DFT results

Compound	Symmetry	System	Functional	Remark	Result
monoclinic Ga2AlAs3	Cm	-	PBEsol	-	average volume per atom 22.7 Å3/atom
γ-indium monoselenide	R3m	Sn_In defect (site 1 of 2), 1 in every 14 substituted	LDA	doubtful: it includes the strain energy of another functional's geometry	substitutional energy 0.89 eV
monoclinic ordered CdS0.5Te0.25Se0.25	Pm	-	PET-OMAD-S (machine-learned potential)	-	mixing enthalpy with respect to P3m1 Cd2SSe and P3m1 Cd2STe 2.038 meV/atom
monoclinic ordered W0.5Mo0.5STe	Cm	sheet, 1-layer slab	LAK	doubtful	conduction band minimum below the vacuum level 3.03 eV